Computed values

compound; space group; system; functional; remark; result
AgAlO2; Pna21; Fe substituting for Al, 1 in 8; r2SCAN+rVV10; -; "total spin moment per cell 5 Bohr magnetons; maximum spin magnetic moment on a single atom 3.837 Bohr magnetons"
intermetallic Mg3RhAg2; P4/mmm, tetragonal; (1 0 1)-oriented surface, 9.1 Å thick film; DFT (PBEsol); -; surface energy 1.38 J/m²
NaCoF3 (sodium cobalt fluoride); Pnma, orthorhombic; (1 0 0)-oriented surface, 11.2 Å thick film; HSEsol; not the ground state; maximum spin magnetic moment on a single atom 2.729 Bohr magnetons
ordered Cs0.5Rb0.5MgBi; P4mm, tetragonal; neutral vacancy on the Bi sublattice (site 1 of 2), 24-atom simulation cell; r2SCAN+D3(BJ)-ATM; doubtful; calculated maximum gap around the Fermi energy 0.359 eV
O3-type sodium titanium disulfide; -; neutral vacancy on the Ti sublattice, 28-atom simulation cell; DFT (r2SCAN); -; "mean outward displacement of first-shell atoms from the defect site 0.087 Å; largest host-atom relaxation distance 0.133 Å"
HfZr2S3Te3; P1; sheet, 2 layers; HSE06+D3(BJ); -; ionization potential 5.19 eV
Ti3Cu3O; Fd-3m; Se substituting for O, 1 in 4; DFT (r2SCAN); -; ΔE_sub 5.36 eV
cadmium oxide (CdO); I4/m, tetragonal; neutral vacancy on the Cd sublattice, 24-atom cell, Cd-rich growth conditions; hybrid DFT (HSE06); doubtful: it includes the strain energy of another functional's geometry; formation enthalpy 5.40 eV